First-principles data

rhombohedral P₂ScZr (R3̄m), +2.4% uniaxial strain along [0001]; r2SCAN meta-GGA; near-Fermi-level density of states (DOS, window half-width ≈ 0.2 eV) 0.377 states/eV per atom; Fermi velocity averaged over the Fermi surface 6.371 10⁵ m/s; elastic strain energy 4.781 meV atom⁻¹; uniaxial stress (tension positive) 3.542 GPa
cubic Ag₃Pt (Pm3̄m); DFT (PBEsol); near-Fermi-level density of states (DOS, window half-width ≈ 0.2 eV) 0.298 states/eV per atom; Fermi velocity averaged over the Fermi surface 8.176 10⁵ m/s; shear modulus (VRH average) 43.29 GPa; VRH Young's modulus 118.7 GPa; total energy with respect to the I4/mmm structure -5.13 meV atom⁻¹; ν_VRH 0.371
monoclinic Al₅IrNb₂ (C2/m); r2SCAN+D3(BJ)-ATM; near-Fermi-level density of states (DOS, window half-width ≈ 0.2 eV) 0.513 states/eV per atom
tetragonal CuMgZr (P4/nmm); r2SCAN meta-GGA; near-Fermi-level density of states (DOS, window half-width ≈ 0.2 eV) 0.385 states/eV per atom; shear modulus (VRH average) 46.79 GPa; VRH Young's modulus 115.7 GPa; C11 124.0 GPa; C12 50.23 GPa; C13 50.87 GPa
hexagonal BiCoSbY₆ (P6̄), +3% biaxial strain in the (10-10) plane; OFR2 (remark: doubtful: the average over energy may be far from the value at the Fermi level itself, and can even change the other way); near-Fermi-level density of states (DOS, window half-width ≈ 0.2 eV) 1.276 states/eV per atom
trigonal Al₆CoCu₃ (P3m1); DFT-LDA; near-Fermi-level density of states (DOS, window half-width ≈ 0.2 eV) 0.192 states/eV per atom
monoclinic Ag₃Cu₅ (Cm); HISS; near-Fermi-level density of states (DOS, window half-width ≈ 0.2 eV) 0.215 states/eV per atom
orthorhombic ordered In₀.₂₅Ga₀.₂₅Al₀.₅Sb (P222), +2.25% shear strain between [010] and [100]; r2SCAN meta-GGA; near-Fermi-level density of states (DOS, window half-width ≈ 0.2 eV) 0.345 states/eV per atom; elastic strain energy 1.330 meV atom⁻¹; τ 0.719 GPa